Ru segregated at the Σ9 (221)[11̄0] symmetric tilt grain boundary in fcc Rh, solute on the most highly compressed Rh site, 0.87 nm² of boundary per solute atom
functional: DFT-r2SCAN
remark: this method missed its lab check
segregation energy from substitutional solution in bulk rhodium (negative when the solute is bound): 0.02 eV